Formula, System, Functional, Remark, Substitution energy [eV]
CaCu5-type GdCo5, "Lu at the Gd position (LuGd), 1 in 6", DFT (PBEsol), not the ground state, -0.31